formula	space group	system	method	remark	net magnetic moment of the vacancy supercell relative to the pristine supercell [μ_B]
La3MnGaS7	P63	neutral Ga vacancy	r²SCAN	-	1
Ag2HgSnSeS3	Cm	neutral S vacancy	HSE	-	0.00
AgZn2BO4	I-42m	neutral O vacancy	r²SCAN+rVV10	-	0.00
BeCd3Se4	P-43m	v(Cd)^0 center	r²SCAN+rVV10	-	0.00
AlBiO3	Pcca	v(O)^0 center	r²SCAN	-	0.00
Al2C3Cr5	R-3m	v(Al)^0 center	r²SCAN	-	0.45
InMnPt5	P4/mmm	v(Mn)^0 center	r²SCAN	-	-3.95
AgAlGeTe4	I-4	neutral Te vacancy	r²SCAN	-	0.00
GeO8Ti3	Cmmm	v(O)^0 center	r²SCAN	-	0.69
Nb2O6Ti	P321	v(O)^0 center	r²SCAN	-	-4.07
AlO3Tm perovskite	-	v(O)^0 center	r²SCAN	4f moments left out	0.00
GeTe6Ti	C2/m	v(Ge)^0 center	r²SCAN+rVV10	-	0.00